Simulation summary

- Ba2MnS4 (space group I4/mmm): r2SCAN+rVV10 wavelength of the reflectance dip 740 nm, reflectance at the dip 21 %
- tetragonal ScAsTe (space group P4/nmm, No. 129): r²SCAN wavelength of the reflectance dip 690 nm, reflectance at the dip 38 %
- orthorhombic CaYIr2Al (space group Imm2, No. 44): r²SCAN wavelength of the reflectance dip 510 nm, reflectance at the dip 41 %
- SrCuSb2 (space group P4/nmm): r2SCAN+rVV10 wavelength of the reflectance dip 480 nm, reflectance at the dip 19 %
- orthorhombic ZrAu4In (space group Cmmm, No. 65): r²SCAN wavelength of the reflectance dip 700 nm, reflectance at the dip 52 %
- orthorhombic SrZn2GaAl (space group Imm2, No. 44): r²SCAN wavelength of the reflectance dip 660 nm, reflectance at the dip 46 %
- hexagonal RbMo3Se3 (space group P63/m, No. 176): r²SCAN wavelength of the reflectance dip 400 nm, reflectance at the dip 37 %
- Ti2Ni9Pd (space group P4/mmm): r²SCAN wavelength of the reflectance dip 610 nm, reflectance at the dip 63 %
- Sr4Ag2N (space group I4/mmm): r²SCAN wavelength of the reflectance dip 510 nm, reflectance at the dip 26 %
- monoclinic Sc5Ir2 (space group C2/c, No. 15): r²SCAN wavelength of the reflectance dip 440 nm, reflectance at the dip 39 %
- Sc2ZrCo (space group P4/mmm): r²SCAN wavelength of the reflectance dip 660 nm, reflectance at the dip 50 %
- cubic Ba2ZnNbO6 (space group Fm-3m, No. 225): r²SCAN wavelength of the reflectance dip 630 nm, reflectance at the dip 1 %
- Sc4AgZn2Ga (space group R-3m): r²SCAN wavelength of the reflectance dip 510 nm, reflectance at the dip 46 %
- Zr3IrS (space group Cmcm): r²SCAN wavelength of the reflectance dip 420 nm, reflectance at the dip 39 %
- hexagonal lithium monoboride (LiB) (space group P63/mmc, No. 194): r²SCAN wavelength of the reflectance dip 480 nm, reflectance at the dip 35 %
- Y2RuPdC (space group P4/mmm): r²SCAN wavelength of the reflectance dip 500 nm, reflectance at the dip 37 %
- orthorhombic BaAg2O3 (space group Pmmn, No. 59): r²SCAN wavelength of the reflectance dip 410 nm, reflectance at the dip 16 %
- hexagonal Ti6BBi2 (space group P-62m, No. 189): r²SCAN wavelength of the reflectance dip 520 nm, reflectance at the dip 42 %
- orthorhombic YGa2Al (space group Cmcm, No. 63): r²SCAN wavelength of the reflectance dip 520 nm, reflectance at the dip 60 %
- SrRh3Ga2 (space group P6/mmm): r²SCAN wavelength of the reflectance dip 690 nm, reflectance at the dip 57 %
- monoclinic NiSc6Se5 (space group C2/m, No. 12): r²SCAN wavelength of the reflectance dip 550 nm, reflectance at the dip 26 %
- cubic MnAuZn2 (space group Fm-3m, No. 225): r²SCAN wavelength of the reflectance dip 440 nm, reflectance at the dip 37 %
- AgSb2As (space group P4mm): r²SCAN wavelength of the reflectance dip 450 nm, reflectance at the dip 71 %
- monoclinic Ru2Ir (space group C2/m, No. 12): r²SCAN wavelength of the reflectance dip 660 nm, reflectance at the dip 64 %